Calculated properties

Q: What does HSE06+MBD (on r2SCAN+D4's structures) give for B2TeO6 (space group P-1, #2) (scheme: MBD, parts: layers)?
A: The exfoliation energy from HSE06 with many-body dispersion is 17.1 meV/Å².